{"formula": "Ca2Pd2Ga", "sg": "Fdd2", "xc": "PET-OMat-S (machine-learned potential)", "Voigt–Reuss–Hill shear modulus [GPa]": 23.53, "polycrystalline Young's modulus (Hill) [GPa]": 62.17, "highest zone-center phonon frequency of the computed cell [cm^-1]": 231.7, "Hill-averaged Poisson ratio": 0.321, "speed of sound (longitudinal, polycrystalline) [km s⁻¹]": 4.054, "polycrystalline transverse sound velocity [km s⁻¹]": 2.080}
{"formula": "RuWO4 (ruthenium tungsten oxide)", "sg": "P-42_1m", "case": "2/2 SL", "xc": "PET-OMat-S (machine-learned potential)", "Voigt–Reuss–Hill shear modulus [GPa]": 101.9, "polycrystalline Young's modulus (Hill) [GPa]": 267.0, "Hill-averaged Poisson ratio": 0.310, "speed of sound (longitudinal, polycrystalline) [km s⁻¹]": 6.588, "polycrystalline transverse sound velocity [km s⁻¹]": 3.455, "elastic-constant Debye temperature T_D [K]": 512.5}
{"formula": "Mn4FeCoNi2", "sg": "Pmmm", "case": "1 + 1 superlattice", "xc": "PET-OMat-S (machine-learned potential)", "Voigt–Reuss–Hill shear modulus [GPa]": 113.4, "polycrystalline Young's modulus (Hill) [GPa]": 270.3, "Hill-averaged Poisson ratio": 0.192, "speed of sound (longitudinal, polycrystalline) [km s⁻¹]": 5.806, "polycrystalline transverse sound velocity [km s⁻¹]": 3.584, "elastic-constant Debye temperature T_D [K]": 535.3}
{"formula": "VPdIr2Pt2", "sg": "Cm", "case": "2 + 2 superlattice", "xc": "MACE-MPA-0 (machine-learned potential)", "Voigt–Reuss–Hill shear modulus [GPa]": 111.2, "polycrystalline Young's modulus (Hill) [GPa]": 292.4, "Hill-averaged Poisson ratio": 0.315, "speed of sound (longitudinal, polycrystalline) [km s⁻¹]": 4.843, "polycrystalline transverse sound velocity [km s⁻¹]": 2.517, "elastic-constant Debye temperature T_D [K]": 342.4}
{"formula": "V-Pd-Au compound VPdAu", "sg": "Pmmm", "case": "1/1 SL", "xc": "SevenNet-l3i5 (machine-learned potential)", "Voigt–Reuss–Hill shear modulus [GPa]": 31.41, "polycrystalline Young's modulus (Hill) [GPa]": 88.79, "Hill-averaged Poisson ratio": 0.413, "speed of sound (longitudinal, polycrystalline) [km s⁻¹]": 4.103, "polycrystalline transverse sound velocity [km s⁻¹]": 1.576, "elastic-constant Debye temperature T_D [K]": 213.4}
{"formula": "TiTaRuNi3", "sg": "R3m", "xc": "MACE-MPA-0 (machine-learned potential)", "Voigt–Reuss–Hill shear modulus [GPa]": 83.18, "polycrystalline Young's modulus (Hill) [GPa]": 220.9, "elastic stiffness c11 [GPa]": 332.5, "elastic stiffness c12 [GPa]": 162.7, "elastic stiffness c13 [GPa]": 146.2, "elastic stiffness c33 [GPa]": 351.2}
{"formula": "Ti-Mo-Cu compound TiMoCu", "sg": "P4/nmm", "xc": "SevenNet-l3i5 (machine-learned potential)", "Voigt–Reuss–Hill shear modulus [GPa]": 41.70, "polycrystalline Young's modulus (Hill) [GPa]": 114.1, "elastic stiffness c11 [GPa]": 175.0, "elastic stiffness c12 [GPa]": 125.4, "elastic stiffness c13 [GPa]": 122.3, "elastic stiffness c33 [GPa]": 212.0}
{"formula": "Nb-Au-Ag compound NbAu4Ag", "sg": "P4/mmm", "xc": "PET-MAD-S 1.6 (machine-learned potential)", "Voigt–Reuss–Hill shear modulus [GPa]": 34.45, "polycrystalline Young's modulus (Hill) [GPa]": 94.81, "elastic stiffness c11 [GPa]": 186.3, "elastic stiffness c12 [GPa]": 103.0, "elastic stiffness c13 [GPa]": 103.3, "elastic stiffness c33 [GPa]": 158.7}
{"formula": "AlGaS2Te", "sg": "Imm2", "case": "1 + 1 superlattice", "xc": "DFT (PBEsol)", "Voigt–Reuss–Hill shear modulus [GPa]": 20.03, "polycrystalline Young's modulus (Hill) [GPa]": 48.45, "highest zone-center phonon frequency of the computed cell [cm^-1]": 457.2, "median optical transition energy [eV]": 5.165, "Hill-averaged Poisson ratio": 0.209, "speed of sound (longitudinal, polycrystalline) [km s⁻¹]": 3.770}
{"formula": "Hf4Co2NiPt", "sg": "P-1", "case": "2 + 2 superlattice", "xc": "MACE-MPA-0 (machine-learned potential)", "Voigt–Reuss–Hill shear modulus [GPa]": 44.62, "polycrystalline Young's modulus (Hill) [GPa]": 121.5, "Hill-averaged Poisson ratio": 0.362, "speed of sound (longitudinal, polycrystalline) [km s⁻¹]": 3.922, "polycrystalline transverse sound velocity [km s⁻¹]": 1.824, "elastic-constant Debye temperature T_D [K]": 238.8}
{"formula": "Cu4Ge2TeSSe4", "sg": "Cm", "case": "1 + 1 superlattice", "xc": "PET-OMat-S (machine-learned potential)", "Voigt–Reuss–Hill shear modulus [GPa]": 23.34, "polycrystalline Young's modulus (Hill) [GPa]": 61.83, "highest zone-center phonon frequency of the computed cell [cm^-1]": 267.3, "Hill-averaged Poisson ratio": 0.324, "speed of sound (longitudinal, polycrystalline) [km s⁻¹]": 4.083, "polycrystalline transverse sound velocity [km s⁻¹]": 2.082}
{"formula": "AgGaSeS", "sg": "P-4m2", "case": "2/2 SL", "xc": "SevenNet-0+D3(BJ) (machine-learned potential)", "Voigt–Reuss–Hill shear modulus [GPa]": 14.56, "polycrystalline Young's modulus (Hill) [GPa]": 40.39, "elastic stiffness c11 [GPa]": 88.07, "elastic stiffness c12 [GPa]": 32.17, "elastic stiffness c13 [GPa]": 53.40, "elastic stiffness c33 [GPa]": 87.58}